DFT results

NaHI2 (space group I4/mcm) was studied in DD-r²SCANH, where its computed smallest direct gap equals 5.277 eV.